PBEsol on rescaled r²SCAN geometries predicts that one Cl atom captured by the N monovacancy in Ti$_{2}$AlN [P6$_{3}$/mmc] (Cl at a site neighboring 6 Ti) (remark: not checked against measurements) has a binding energy of interstitial Cl to the vacancy (positive if they attract, without zero-point energy) of 2.54 eV and a binding energy of interstitial Cl to the vacancy (positive if they attract, with zero-point energy from r2SCAN) of 2.52 eV.